Computed values

| formula | system | functional | remark | ²⁹Si isotropic hyperfine coupling constant [MHz] | ²⁹Si anisotropic hyperfine parameter b (with A∥ = a + 2b) [MHz] |
|---|---|---|---|---|---|
| c-Si | Mo_Si defect, charge -1, spin 1/2, about D2d symmetry, nucleus: Si with 4 Si at 2.35 to 2.36 Å, 7.71 Å from the atom with the most spin, mean of 4 alike | r²SCAN on HSE06 geometries | the isotropic part lacks core polarization | -2.18 | -0.16 |